Computed values

Within optB88-vdW//rev-vdW-DF2, the overall reaction MoF5(g) + (5/6) B2H6(g) → Mo(s) + (5/3) BF3(g) + (5/2) H2(g) (remark: this method missed its lab check, putting depositions too far uphill) is found to have an E_elec(products) − E_elec(reactants) of -4.41 eV, a Gibbs free energy change at 200 °C for gaseous reactants and products each at 1 bar of -5.76 eV, a Gibbs free energy change at 300 °C for gaseous reactants and products each at 1 bar of -6.00 eV and a Gibbs free energy change at 400 °C for gaseous reactants and products each at 1 bar of -6.23 eV. Within r2SCAN+rVV10//rev-vdW-DF2, the reaction Ir(C2H4)2Cp(g) + 6 chd(g) → Ir(s) + 7 C6H6(g) + 7/2 H2(g) + 3 CH4(g) (chd: 1,3-cyclohexadiene) (remark: this method missed its lab check, putting depositions too far uphill) is found to have an E_elec(products) − E_elec(reactants) of -5.44 eV, a Gibbs free energy change at 200 °C for gaseous reactants and products each at 1 bar of -9.93 eV, a Gibbs free energy change at 300 °C for gaseous reactants and products each at 1 bar of -10.68 eV and a Gibbs free energy change at 400 °C for gaseous reactants and products each at 1 bar of -11.45 eV. Within rev-vdW-DF2, the reaction 1/2 IrAl(s) + Al(C2H5)3(g) → 1/2 IrAl3(s) + 9/4 C(s) + 15/4 CH4(g) (remark: this method missed its lab check, putting depositions too far uphill) is found to have an E_elec(products) − E_elec(reactants) of -2.57 eV, a Gibbs free energy change at 200 °C for gaseous reactants and products each at 1 bar of -4.08 eV, a Gibbs free energy change at 300 °C for gaseous reactants and products each at 1 bar of -4.36 eV and a Gibbs free energy change at 400 °C for gaseous reactants and products each at 1 bar of -4.63 eV. the reaction Ir(acac)3(g) + AlH3(N(CH3)3)(g) → IrAl(s) + 6 C2H4(g) + 3 HCHO(g) + HCN(g) + 2 CO(g) + H2O(g) (acac: acetylacetonate) was studied in rev-vdW-DF2 (remark: this method missed its lab check, putting depositions too far uphill), where its E_elec(products) − E_elec(reactants) equals 8.11 eV, its Gibbs free energy change at 200 °C for gaseous reactants and products each at 1 bar equals -1.19 eV, its Gibbs free energy change at 300 °C for gaseous reactants and products each at 1 bar equals -2.95 eV and its Gibbs free energy change at 400 °C for gaseous reactants and products each at 1 bar equals -4.70 eV. the reaction Co(CH2CHCH2)(CO)3(g) + 2 SiH4(g) → CoSi2(s) + CH3CHCH2(g) + 3 CO(g) + 7/2 H2(g) was studied in r2SCAN+rVV10//rev-vdW-DF2 (remark: this method missed its lab check, putting depositions too far uphill), where its E_elec(products) − E_elec(reactants) equals 0.33 eV, its Gibbs free energy change at 200 °C for gaseous reactants and products each at 1 bar equals -2.59 eV, its Gibbs free energy change at 300 °C for gaseous reactants and products each at 1 bar equals -3.15 eV and its Gibbs free energy change at 400 °C for gaseous reactants and products each at 1 bar equals -3.72 eV. Within r2SCAN+rVV10//rev-vdW-DF2, the reaction Ru(CH3)Cp(CO)2(g) + 2 H2(g) → Ru(s) + 3 C2H4(g) + 2 CO(g) (remark: this method missed its lab check, putting depositions too far uphill) is found to have an E_elec(products) − E_elec(reactants) of 2.19 eV, a Gibbs free energy change at 200 °C for gaseous reactants and products each at 1 bar of 0.58 eV, a Gibbs free energy change at 300 °C for gaseous reactants and products each at 1 bar of 0.22 eV and a Gibbs free energy change at 400 °C for gaseous reactants and products each at 1 bar of -0.12 eV. the reaction 1/2 [RhCl(PF3)2]2(g) → Rh(s) + 2 PF3(g) + 1/2 Cl2(g) was studied in RPBE//rev-vdW-DF2 (remark: this method missed its lab check, putting depositions too far uphill), where its E_elec(products) − E_elec(reactants) equals 1.81 eV, its Gibbs free energy change at 200 °C for gaseous reactants and products each at 1 bar equals 0.16 eV, its Gibbs free energy change at 300 °C for gaseous reactants and products each at 1 bar equals -0.15 eV and its Gibbs free energy change at 400 °C for gaseous reactants and products each at 1 bar equals -0.46 eV. Within RPBE//rev-vdW-DF2, the reaction 1/2 [Cu(iPr-amd)]2(g) + 7/2 [Al(CH3)2Cl]2(g) + 7/2 H2(g) → CuAl2(s) + Al(iPr-amd)(CH3)2(g) + 4 Al(CH3)3(g) + 7 HCl(g) (iPr-amd: N,N'-diisopropylacetamidinate) (remark: this method missed its lab check, putting depositions too far uphill) is found to have an E_elec(products) − E_elec(reactants) of 8.98 eV, a Gibbs free energy change at 200 °C for gaseous reactants and products each at 1 bar of 5.06 eV, a Gibbs free energy change at 300 °C for gaseous reactants and products each at 1 bar of 4.29 eV and a Gibbs free energy change at 400 °C for gaseous reactants and products each at 1 bar of 3.54 eV. the reaction TiCl4(g) + 2 SiCl4(g) + 6 H2(g) → TiSi2(s) + 12 HCl(g) was studied in r2SCAN+rVV10//rev-vdW-DF2 (remark: this method missed its lab check, putting depositions too far uphill), where its E_elec(products) − E_elec(reactants) equals 9.66 eV, its Gibbs free energy change at 200 °C for gaseous reactants and products each at 1 bar equals 7.39 eV, its Gibbs free energy change at 300 °C for gaseous reactants and products each at 1 bar equals 6.91 eV and its Gibbs free energy change at 400 °C for gaseous reactants and products each at 1 bar equals 6.44 eV. Within rev-vdW-DF2, the reaction of gaseous W(CO)6 with 2/3 Si3H8(g) to give solid WSi2, 6 CO(g) and 8/3 H2(g) (remark: this method missed its lab check, putting depositions too far uphill) is found to have an E_elec(products) − E_elec(reactants) of 3.50 eV, a Gibbs free energy change at 200 °C for gaseous reactants and products each at 1 bar of -1.19 eV, a Gibbs free energy change at 300 °C for gaseous reactants and products each at 1 bar of -2.07 eV and a Gibbs free energy change at 400 °C for gaseous reactants and products each at 1 bar of -2.95 eV. Within optB88-vdW//rev-vdW-DF2, the reaction Rh(acac)(CO)2(g) → Rh(s) + 13/4 C(s) + 2 CO2(g) + 7/4 CH4(g) (acac: acetylacetonate) (remark: this method missed its lab check, putting depositions too far uphill) is found to have an E_elec(products) − E_elec(reactants) of -2.48 eV, a Gibbs free energy change at 200 °C for gaseous reactants and products each at 1 bar of -4.07 eV, a Gibbs free energy change at 300 °C for gaseous reactants and products each at 1 bar of -4.38 eV and a Gibbs free energy change at 400 °C for gaseous reactants and products each at 1 bar of -4.67 eV. the reaction [CoCl2]2(g) + 2 SiH2Cl2(g) → Co2Si(s) + SiCl4(g) + 4 HCl(g) was studied in RPBE//rev-vdW-DF2 (remark: this method missed its lab check, putting depositions too far uphill), where its E_elec(products) − E_elec(reactants) equals -1.90 eV, its Gibbs free energy change at 200 °C for gaseous reactants and products each at 1 bar equals -2.62 eV, its Gibbs free energy change at 300 °C for gaseous reactants and products each at 1 bar equals -2.76 eV and its Gibbs free energy change at 400 °C for gaseous reactants and products each at 1 bar equals -2.90 eV. Within r2SCAN+rVV10//rev-vdW-DF2, the reaction Ta(CH3)3Cl2(g) + 2 Si3H8(g) → TaSi2(s) + SiCl2(g) + 3 SiH3CH3(g) + 7/2 H2(g) (remark: this method missed its lab check, putting depositions too far uphill) is found to have an E_elec(products) − E_elec(reactants) of -2.10 eV, a Gibbs free energy change at 200 °C for gaseous reactants and products each at 1 bar of -4.39 eV, a Gibbs free energy change at 300 °C for gaseous reactants and products each at 1 bar of -4.83 eV and a Gibbs free energy change at 400 °C for gaseous reactants and products each at 1 bar of -5.26 eV. Within rev-vdW-DF2, the reaction Ti(CH3)Cl3(g) + [AlCl3]2(g) + 7/2 H2(g) → TiAl(s) + Al(CH3)Cl2(g) + 7 HCl(g) (remark: this method missed its lab check, putting depositions too far uphill) is found to have an E_elec(products) − E_elec(reactants) of 7.84 eV, a Gibbs free energy change at 200 °C for gaseous reactants and products each at 1 bar of 6.03 eV, a Gibbs free energy change at 300 °C for gaseous reactants and products each at 1 bar of 5.65 eV and a Gibbs free energy change at 400 °C for gaseous reactants and products each at 1 bar of 5.28 eV. the reaction NiCl2(g) + 15/4 SiH3Cl(g) → NiSi2(s) + 1/2 SiCl4(g) + 5/4 SiHCl3(g) + 5 H2(g) was studied in r2SCAN+rVV10//rev-vdW-DF2 (remark: this method missed its lab check, putting depositions too far uphill), where its E_elec(products) − E_elec(reactants) equals -4.38 eV, its Gibbs free energy change at 200 °C for gaseous reactants and products each at 1 bar equals -5.00 eV, its Gibbs free energy change at 300 °C for gaseous reactants and products each at 1 bar equals -5.10 eV and its Gibbs free energy change at 400 °C for gaseous reactants and products each at 1 bar equals -5.21 eV. Within r2SCAN+rVV10//rev-vdW-DF2, the reaction 16/3 RuAl(s) + Ru(Me-amd)2(CO)2(g) → 2/3 Al2O3(s) + 4 AlN(s) + 19/3 Ru(s) + 11/2 C(s) + 9/2 CH4(g) (Me-amd: N,N'-dimethylacetamidinate) (remark: this method missed its lab check, putting depositions too far uphill) is found to have an E_elec(products) − E_elec(reactants) of -16.79 eV, a Gibbs free energy change at 200 °C for gaseous reactants and products each at 1 bar of -18.04 eV, a Gibbs free energy change at 300 °C for gaseous reactants and products each at 1 bar of -18.21 eV and a Gibbs free energy change at 400 °C for gaseous reactants and products each at 1 bar of -18.37 eV. Within RPBE//rev-vdW-DF2, the reaction 3 Pt(MeCp)(CH3)3(g) + SiHCl3(g) → Pt3Si(s) + 3 cyclo[C(CH2)CHCHCHCH](g) + 2 C2H4(g) + 5 CH4(g) + 3 HCl(g) (remark: this method missed its lab check, putting depositions too far uphill) is found to have an E_elec(products) − E_elec(reactants) of -1.94 eV, a Gibbs free energy change at 200 °C for gaseous reactants and products each at 1 bar of -8.14 eV, a Gibbs free energy change at 300 °C for gaseous reactants and products each at 1 bar of -9.29 eV and a Gibbs free energy change at 400 °C for gaseous reactants and products each at 1 bar of -10.42 eV. Within optB88-vdW//rev-vdW-DF2, the reaction 2 Rh(acac)(CO)2(g) + 5 Al(CH3)3(g) → Rh2Al5(s) + 2 CH3CCC(CH3)O(g) + 13/2 C2H2(g) + 6 CO(g) + 17 H2(g) (acac: acetylacetonate) (remark: this method missed its lab check, putting depositions too far uphill) is found to have an E_elec(products) − E_elec(reactants) of 26.20 eV, a Gibbs free energy change at 200 °C for gaseous reactants and products each at 1 bar of 8.13 eV, a Gibbs free energy change at 300 °C for gaseous reactants and products each at 1 bar of 5.12 eV and a Gibbs free energy change at 400 °C for gaseous reactants and products each at 1 bar of 2.08 eV.